monoclinic C₆H₈ClN₃O₂ (space group #14) by r2SCAN+rVV10 → C 2p PDOS per atom integrated over occupied states 2.7, centroid of the occupied C 2p PDOS (E_VBM = 0) -5.16 eV, H 1s PDOS per atom integrated over occupied states 0.7, centroid of the occupied H 1s PDOS (E_VBM = 0) -5.47 eV, O 2p PDOS per atom integrated over occupied states 4.4, centroid of the occupied O 2p PDOS (E_VBM = 0) -3.31 eV
monoclinic LaTaN₃ (space group #12) by r2SCAN → N 2p PDOS per atom integrated over occupied states 3.8, occupied N 2p band center relative to the Fermi level -4.82 eV
orthorhombic CsBa₂UO₅ (space group #71) by r2SCAN+U → U 5f PDOS per atom integrated over occupied states 2.6, centroid of the occupied U 5f PDOS (E_VBM = 0) -1.51 eV, O 2p PDOS per atom integrated over occupied states 4.9, centroid of the occupied O 2p PDOS (E_VBM = 0) -2.63 eV
orthorhombic ordered In₀.₅Al₀.₅PS₄ (space group #16) by r2SCAN+rVV10 → In 5s PDOS per atom integrated over occupied states 0.9, centroid of the occupied In 5s PDOS (E_VBM = 0) -6.11 eV, In 5p PDOS per atom integrated over occupied states 1.5, Al 3p PDOS per atom integrated over occupied states 1.6, P 3p PDOS per atom integrated over occupied states 2.8, S 3p PDOS per atom integrated over occupied states 4.5